Calculated properties

Calculations on CuAu-ordered copper aluminum selenide (-1.6% uniaxial strain along [110]) with PET-MAD-S 1.6+D3(BJ) (machine-learned potential) yield an E_strain of 0.755 meV per atom and a σ (uniaxial, tension positive) of -0.696 GPa.
With DFT-r2SCAN, we obtain for cubic ceric oxide (-3% biaxial strain in the (110) plane) an E_strain of 23.28 meV per atom and a half-trace of the in-plane stress tensor (compression negative) of -9.539 GPa.
Calculations on barium gallium niobium oxide (Ba2GaNbO6) (Fm-3m) (-3% biaxial strain in the (111) plane) with CHGNet 0.3.0 (machine-learned potential) yield an E_strain of 21.95 meV per atom and a half-trace of the in-plane stress tensor (compression negative) of -9.067 GPa.
Calculations on Al5C3N (P63mc) (+2% biaxial strain in the (0001) plane) with DFT (LDA) yield an E_strain of 11.56 meV per atom and a half-trace of the in-plane stress tensor (compression negative) of 8.299 GPa.